{"compound": "gaseous InH2(iPr)", "system": "name: dihydrido(isopropyl)indium", "method": "ωB97X-D3(BJ)", "center–ligand internuclear distance R(In–H) [angstrom]": 1.732, "center–ligand internuclear distance R(In–C) [angstrom]": 2.159, "minimum bond angle θ(C–In–H) [°]": 120, "largest ∠C–In–H [°]": 121, "bond angle ∠(H–In–H) [°]": 119}
{"compound": "HNMe2 adsorbed on amorphous HfO2 with 6.7 OH per nm²", "system": "not dissociated, surface concentration 0.84E14 cm-2", "method": "RPA+rSE@PBEsol//r2SCAN+rVV10", "remark": "not checked against measurements; one small patch, and a learned potential made the glass", "electronic adsorption energy ΔE_ads, exothermic negative [eV]": -1.39}
{"compound": "amorphous InGaZnO4", "system": "O atom (bonded to 2 In, 1 Ga and 1 Zn at 1.94 to 2.32 Å), defect-free, quenched sample 1", "method": "r2SCAN with semicore states", "remark": "such values missed their lab check; a learned potential made the glass", "¹⁷O quadrupolar coupling constant C_Q [MHz]": -3.25}
{"compound": "amorphous Si3N4 with 4.3 NH2 and 4.3 NH per nm²", "system": "MoO2Cl2 adsorbed on a full inhibitor layer of butylamine (bound by BuNH2 → C4H11N*; 1.7 per nm²), less one molecule per cell,, 1.16 nm² cell, gas at 10 Pa", "method": "transition-state theory on rev-vdW-DF2//r2SCAN+rVV10", "remark": "not checked against measurements; one patch of a glass that a learned potential made; the slab has a lower form; with estimated vibrations", "log10 θeq of the intact molecule at 400 °C, neglecting reactions": -3.1}